Calculated properties

Crystal & Space group & Method & Remark & Mixing enthalpy with respect to Amm2 MgHfTiO$_{5}$ and Amm2 MgHfZrO$_{5}$ [meV per atom] \\
\hline
Hf2 Mg2 O10 Ti1 Zr1 & Cm & r2SCAN meta-GGA & doubtful: it includes the strain energy of another functional's geometry & 3.170 \\